Simulation summary

Task: estimate the DFT-r2SCAN result for Pt3Fe3Mn2 (R-3m) (remark: not the ground state).
Answer: ΔE_f -0.19 eV/atom

Task: estimate the DFT-HSE06 result for La3Pd2O7 (I4/mmm) (remark: doubtful: it includes the strain energy of another functional's geometry).
Answer: ΔE_f -2.14 eV/atom

Q: What does r²SCAN+D3(BJ)-ATM give for C8H6N2O2Te4 (P-1)?
A: The ΔE_f is 0.00 eV/atom.

Q: What does optPBE-vdW give for Cd2SnO3 (P-3m1)?
A: The ΔE_f is -1.12 eV/atom.